{"formula": "marcasite-type RuP₂", "sg": "Pnnm", "xc": "DFT (PBEsol)", "remark": "doubtful", "hole effective mass (harmonic mean over directions) [mₑ]": 0.255}
{"formula": "Mo₂TaN₃", "sg": "P-3m1", "case": "at 9 GPa", "xc": "DFT (r2SCAN)", "length of lattice vector a [Å]": 3.097, "unit cell dimension c [Å]": 7.305, "ρ [g/cm³]": 11.35, "mean nearest-neighbor separation [Å]": 2.153}
{"formula": "In6PAs2Sb3", "sg": "Cm", "case": "-0.5% biaxial strain in the (100) plane", "xc": "DFT (r2SCAN)", "volume per atom [Å³/atom]": 26.1}
{"formula": "Ga₃In₄P₆As", "sg": "Cm", "xc": "DFT (r2SCAN)", "volume per atom [Å³/atom]": 23.6}
{"formula": "Cu2InGaO4", "sg": "Pmma", "case": "+4.5% uniaxial strain along [001], other dimensions held", "xc": "DFT (PBE)", "mean nearest-neighbor separation [Å]": 1.940, "min. Cu–1NN distance [Å]": 1.875, "longest Cu–neighbour distance in the first coordination sphere [Å]": 1.876}
{"formula": "Ga₄Te₂SeS", "sg": "P3m1", "xc": "PBE+D3(BJ)", "volume per atom [Å³/atom]": 26.4}
{"formula": "GeSe", "case": "free-standing 2D crystal", "xc": "DFT (PBE)", "remark": "without LO-TO splitting", "highest-frequency Γ mode without LO–TO splitting [cm-1]": 229}
{"formula": "MoTi₃Si₄", "sg": "Pmmm", "xc": "PET-MAD-S 1.6 (machine-learned potential)", "remark": "without LO-TO splitting", "highest-frequency Γ mode without LO–TO splitting [cm-1]": 422}